First-principles data

Compound; Symmetry; Method; Remark; ΔEf [eV/atom]
Ni₅GeS₂; I4/mmm; LDA; doubtful: it includes the strain energy of another functional's geometry; -0.47
Ta5WPt2; P-4m2; PET-OMAD-S (machine-learned potential); -; -0.37
Y5SnS4; I4/m; PBEsol; -; -1.84
ordered Ge₀.₅Si₀.₅O₂; Pmmm; LAK; doubtful: it includes the strain energy of another functional's geometry; -2.30
AgCu2AsS4; Pmn21; LDA; doubtful: it includes the strain energy of another functional's geometry; -0.21
IrPt3Sb8; R-3; PET-MAD-S 1.6 (machine-learned potential); -; -0.51
Sb4O2S2TeSe; Cm; rev-vdW-DF2; -; -0.66
Ba₄SO₃; Cmce; r2SCAN; -; -2.57